Simulation summary

Zr3Cd (Pm-3m) by r2SCAN -> electronic density of states near the Fermi level (within about 0.2 eV) 0.864 states/eV per atom, Fermi-surface average of v_F 2.833 10⁵ m/s